Calculated properties

With HSE06, we obtain for the complex formed by a carbon monovacancy and a boron atom occupying a carbon lattice site in 4H-SiC (both on k sites of C, spin moment 0 μB in charge state +1 and 1 μB in charge state 0) (remark: such values missed their lab check) a FWHM at 0 K of the luminescence from electron capture by a centre of charge +1 of 0.34 eV and an emission FWHM at 0 K for hole capture in charge state 0 of 0.42 eV.